crystal & symmetry & functional & result \\
\hline
Hf6CP2 & #14 & DFT (r2SCAN) & Hf 5d PDOS per atom integrated over occupied states 3.1; normalized first moment of the occupied Hf 5d projected density of states about E_F -2.44 eV; C 2p PDOS per atom integrated over occupied states 3.3; normalized first moment of the occupied C 2p projected density of states about E_F -3.65 eV; P 3p PDOS per atom integrated over occupied states 3.7; normalized first moment of the occupied P 3p projected density of states about E_F -4.57 eV \\
Mg2CuGa8 & #123 & DFT (r2SCAN) & Cu 3d PDOS per atom integrated over occupied states 9.6; normalized first moment of the occupied Cu 3d projected density of states about E_F -4.12 eV; Ga 4s PDOS per atom integrated over occupied states 1.3; normalized first moment of the occupied Ga 4s projected density of states about E_F -5.95 eV; Ga 4p PDOS per atom integrated over occupied states 2.2; normalized first moment of the occupied Ga 4p projected density of states about E_F -4.02 eV \\
SmCo2B2 & #139 & DFT (r2SCAN) & Sm 5d PDOS per atom integrated over occupied states 2.1; normalized first moment of the occupied Sm 5d projected density of states about E_F -3.08 eV; Co 3d PDOS per atom integrated over occupied states 7.8; normalized first moment of the occupied Co 3d projected density of states about E_F -2.39 eV; B 2p PDOS per atom integrated over occupied states 2.5; normalized first moment of the occupied B 2p projected density of states about E_F -3.45 eV \\
PtH14C10O4 & #2 & r2SCAN+rVV10 & O 2p PDOS per atom integrated over occupied states 4.6; mean energy of the filled oxygen 2p states measured from the valence band edge -5.23 eV \\
KRhHF6 & #1 & DFT (r2SCAN) & F 2p PDOS per atom integrated over occupied states 5.5; mean energy of the filled fluorine 2p states measured from the valence band edge -3.88 eV \\
Zr2Ni2Ga & #127 & DFT (r2SCAN) & Zr 4d PDOS per atom integrated over occupied states 3.1; normalized first moment of the occupied Zr 4d projected density of states about E_F -2.42 eV; Ni 3d PDOS per atom integrated over occupied states 8.8; normalized first moment of the occupied Ni 3d projected density of states about E_F -2.32 eV; Ga 4s PDOS per atom integrated over occupied states 1.2; normalized first moment of the occupied Ga 4s projected density of states about E_F -6.79 eV \\
UH2Te & #59 & DFT (r2SCAN) & U 6d PDOS per atom integrated over occupied states 2.6; U 5f PDOS per atom integrated over occupied states 3.0; mean energy of the filled uranium 5f states measured from the valence band edge -0.87 eV; H 1s PDOS per atom integrated over occupied states 1.0; mean energy of the filled hydrogen 1s states measured from the valence band edge -4.26 eV; Te 5s PDOS per atom integrated over occupied states 1.6 \\
Ba2HfS4 & #139 & r2SCAN+rVV10 & Ba 5p PDOS per atom integrated over occupied states 6.0; mean energy of the filled barium 5p states measured from the valence band edge -12.14 eV; Hf 5d PDOS per atom integrated over occupied states 2.8; S 3p PDOS per atom integrated over occupied states 5.1; mean energy of the filled sulfur 3p states measured from the valence band edge -1.79 eV \\